DFT results

| Compound | Symmetry | System | Functional | Remark | Result | experiment |
|---|---|---|---|---|---|---|
| ordered LaGa$_{0.5}$Al$_{2.5}$ | Amm2, orthorhombic | (010) face, film thickness 9.9 Å | GGA-PBEsol | - | work function 3.54 eV | - |
| TlInF3 | C2/m | (010) surface, 8.7 Å film | r²SCAN | - | electron affinity 3.14 eV | - |
| Ni$_7$Zn$_3$ | C2/m, monoclinic | (110) face, film thickness 10.3 Å | HSE12s | - | net moment 0.64 μB per atom | - |
| Cs$_4$CdZnPb$_2$ | C2/m, monoclinic | V$_{\mathrm{Zn}}^{×}$ defect, 32 atoms per supercell, pure elements as reference | LDA | doubtful: it includes the strain energy of another functional's geometry | defect formation energy 0.59 eV | - |
| Zr3SnTe8 | P63mc | neutral Sn-on-Te antisite (site 4 of 4), 24-atom cell, from the pure elements | r²SCAN | doubtful: it includes the strain energy of another functional's geometry | defect formation energy 1.34 eV | - |
| CoPtB2 | C2/m | - | PET-OMat-S (machine-learned potential) | - | shear modulus (Hill average) 44.44 GPa; Young's modulus (Hill average) 126.1 GPa; highest zone-centre vibration of the computed cell 755.6 cm⁻¹; Poisson's ratio (Hill average) 0.419; longitudinal speed of sound in a polycrystal 5.118 km/s; transverse speed of sound in a polycrystal 1.915 km/s | - |
| B2 CoFe | Pm$\bar{3}$m, cubic | - | BEEF-vdW | - | density of states within about 0.4 eV of the Fermi level 0.837 states/eV per atom; spin polarisation near the Fermi level -67.31 %; largest spin moment on one atom 2.734 μB | ordered moment = 2.9 μB (for Fe) |
| dicobalt triselenide | - | thin film exposing the (0001) face, about 10 Å thick, with chromium in place of the outermost cobalt | HSE | doubtful: the cells may differ in a second way, such as a distortion that only some of them made, so their differences needn't come from the stated change | density of states within about 0.2 eV of the Fermi level 0.187 states/eV per atom | - |